According to r2SCAN, Ta6CN2 (space group P312) has a lattice parameter a of 5.329 Å, a cell length c of 4.927 Å, a D_calc of 15.43 g/cm³ and a ⟨dNN⟩ of 2.164 Å.